Simulation summary

When Cu2Mg3Rh (P4/mmm, #123) is calculated with r²SCAN, the NN Mg–Rh separation is 2.66 Å and the NN Mg–Cu separation is 2.71 Å.

When HfScSi4 (Amm2, #38) is calculated with r²SCAN, the nearest-neighbour spacing d(Si–Si) is 2.37 Å, the NN Hf–Si separation is 2.71 Å and the NN Sc–Si separation is 2.71 Å.

When Rb2CaYbBi2 (P-4m2) is calculated with r2SCAN+rVV10, the NN Ca–Bi separation is 3.20 Å, the NN Yb–Bi separation is 3.20 Å and the NN Rb–Bi separation is 3.75 Å.

We ran r2SCAN+rVV10 on ordered Mg0.5Cd2.5AsCl3 (P-3m1, #164) and found that its NN Cd–As separation is 2.49 Å and its NN Mg–Cl separation is 2.56 Å.

When ordered Ca2Mg0.5Zn2.5 (P4/mmm, #123) is calculated with r²SCAN, the nearest-neighbour spacing d(Zn–Zn) is 2.83 Å, the NN Mg–Zn separation is 2.90 Å and the NN Ca–Zn separation is 3.14 Å.

When AlNi5 (P-62m, #189) is calculated with r²SCAN, the nearest-neighbour spacing d(Ni–Ni) is 2.46 Å and the NN Ni–Al separation is 2.49 Å.

When CaFeO3 (calcium ferrate(IV)) (Imma, #74) is calculated with r2SCAN+U, the NN Fe–O separation is 1.92 Å and the NN Ca–O separation is 2.33 Å.

We ran r²SCAN on NpS6Tl3V2 (C2/m, #12) and found that its NN V–S separation is 2.50 Å, its NN Np–S separation is 2.69 Å and its NN Tl–S separation is 3.12 Å.

When C7H8O9PbS (P-1) is calculated with r2SCAN+rVV10, the NN H–O separation is 0.97 Å, the NN H–C separation is 1.08 Å, the NN C–O separation is 1.27 Å, the nearest-neighbour spacing d(C–C) is 1.38 Å, the NN O–S separation is 1.46 Å and the NN Pb–O separation is 2.48 Å.

When AgS4Te2 (C2/m, #12) is calculated with r2SCAN+rVV10, the NN Ag–S separation is 2.38 Å and the NN Te–S separation is 2.64 Å.

We ran r2SCAN+rVV10 on BaS4Sn2Tl2 (C2/m, #12) and found that its NN Sn–S separation is 2.53 Å, its NN Tl–S separation is 3.00 Å and its NN Ba–S separation is 3.10 Å.

When La3Fe7Ga2 (R-3m) is calculated with r²SCAN, the nearest-neighbour spacing d(Fe–Fe) is 2.51 Å, the NN Fe–Ga separation is 2.54 Å, the NN La–Fe separation is 3.08 Å and the NN La–Ga separation is 3.09 Å.

When Mn9Mo2Zr (Cm, #8) is calculated with r²SCAN, the nearest-neighbour spacing d(Mn–Mn) is 2.38 Å, the NN Mo–Mn separation is 2.68 Å and the NN Zr–Mn separation is 2.82 Å.

When CsSrBr3 (cesium strontium bromide) (Pnma, #62) is calculated with r2SCAN+rVV10, the NN Sr–Br separation is 3.00 Å and the NN Cs–Br separation is 3.62 Å.

We ran r²SCAN on NbPd2Pt5 (I4/mmm) and found that its NN Nb–Pt separation is 2.75 Å, its nearest-neighbour spacing d(Pt–Pt) is 2.75 Å and its NN Pd–Pt separation is 2.79 Å.

When CdK2O6Se2 (R-3m, #166) is calculated with r²SCAN, the NN Se–O separation is 1.70 Å, the NN Cd–O separation is 2.32 Å and the NN K–O separation is 2.80 Å.

When Sc3Ru3Ge2P (P-62m) is calculated with r²SCAN, the NN Ru–P separation is 2.38 Å, the NN Ru–Ge separation is 2.67 Å and the NN Sc–Ge separation is 2.72 Å.

When CsRb3S2 (P-4m2) is calculated with r2SCAN+rVV10, the NN Rb–S separation is 3.35 Å and the NN Cs–S separation is 3.42 Å.

When AgCa2Ni2O12V3 (I4_1/acd, #142) is calculated with r2SCAN+U, the NN V–O separation is 1.71 Å, the NN Ni–O separation is 2.06 Å, the NN Ca–O separation is 2.41 Å and the NN Ag–O separation is 2.51 Å.

We ran r²SCAN on LaMgAg2 (R-3m) and found that its NN Mg–Ag separation is 2.89 Å and its NN La–Ag separation is 3.09 Å.

When BaCl4Zn (Pnna, #52) is calculated with r2SCAN+rVV10, the NN Zn–Cl separation is 2.26 Å and the NN Ba–Cl separation is 3.14 Å.

We ran r2SCAN+U on MoO6TaV2 (R3, #146) and found that its NN Ta–O separation is 1.96 Å, its NN V–O separation is 2.09 Å and its NN Mo–O separation is 2.11 Å.

When Li2Fe2NpO6 (C2/m) is calculated with r2SCAN+U, the NN Li–O separation is 2.02 Å, the NN Fe–O separation is 2.04 Å and the NN Np–O separation is 2.07 Å.

We ran r²SCAN on Au3Ba8Pt2 (C2/m, #12) and found that its NN Ba–Pt separation is 3.09 Å and its NN Ba–Au separation is 3.23 Å.